First-principles data

(010) ordered ZnS0.5Se0.5 surface (#8), 5.8 Å slab; GGA-PBEsol; avg. NN distance r_NN 2.307 Å; distance between the top and bottom atomic planes of the slab 4.284 Å; closest atom–atom distance 2.241 Å